At the LAK + Landauer transport level, substitutional Ru on Ti sites at the (011) twin boundary in C54 TiSi₂ (0.88 solutes/nm², a < b < c setting) (remark: the same calculation in r2SCAN missed its lab check on pure metals' clean boundaries; the solute hardly binds there; the solute's site lies off the boundary plane; may not be converged) shows a segregation-induced change in GB specific resistance of 0.399 fΩ m², an area-specific resistance of 1.21 fΩ m², an average reflection probability R of 42.8 % and a Landauer conductance per unit area of 0.3526 ×10¹⁵ S/m².
At the PBEsol + Landauer transport level, F at the Σ5 (310)[001] symmetric tilt grain boundary of Ir (fcc) (on Ir sites, solute coverage 4.28 atoms/nm²) (remark: the same calculation in r2SCAN missed its lab check on pure metals' clean boundaries; the solute changed the boundary's structure; the functionals differ widely on the added resistance; may not be converged) shows a segregation-induced change in GB specific resistance of 0.061 fΩ m², an area-specific resistance of 0.845 fΩ m², an average reflection probability R of 63.5 % and a Landauer conductance per unit area of 0.7511 ×10¹⁵ S/m².
At the r2SCAN + Landauer transport level, Ni at the (10-12)[1-210] symmetric tilt grain boundary in hcp Ru (substituting for Ru, 1.46 solute atoms per nm²) (remark: this method missed its lab check on pure metals' clean boundaries; may not be converged) shows a segregation-induced change in GB specific resistance of -0.022 fΩ m², an area-specific resistance of 0.522 fΩ m², an average reflection probability R of 47.6 % and a Landauer conductance per unit area of 0.9129 ×10¹⁵ S/m².
According to PBEsol + Landauer transport, the H interstitial at the Σ5 (210)[001] symmetric tilt GB of CsCl-structured NiAl (solute coverage of 1.36 nm⁻²) (remark: the same calculation in r2SCAN missed its lab check on pure metals' clean boundaries; may not be converged) has a segregation-induced change in GB specific resistance of 0.017 fΩ m², an area-specific resistance of 0.800 fΩ m², an average reflection probability R of 45.0 % and a Landauer conductance per unit area of 0.5627 ×10¹⁵ S/m².